Simulation summary

compound	system	theory	remark	minimum Ru–Ru bond length [Å]	longest Ru–Ru bond [Å]	bond length between surface Ru and adsorbate I [Å]
bare Ru(0001) slab	surface Ru atom (bonded to 9 Ru, and to I of the adsorbate; level with the adsorbate-free surface's top heavy atom; one of 8 alike) beside intact adsorbed HfI4, surface concentration Γ = 0.99 nm⁻²	r²SCAN+rVV10	partly dissociated, with a bond stretched by over 18%	2.58	2.73	2.74